{"compound": "gaseous Cr(C20H30Si) (C20H30Si has SMILES Cc1c(C)c(C)[c-]([Si](C)(C)[c-]2c(C)c(C)c(C)c2C)c1C)", "system": "from the P-1 crystal, 4 f.u. per primitive cell", "method": "r2SCAN on an unrelaxed geometry taken from a crystal", "E(S = 0) − E(S = 1) [kJ mol⁻¹]": 138, "E(S = 2) − E(S = 1) [kJ mol⁻¹]": 158}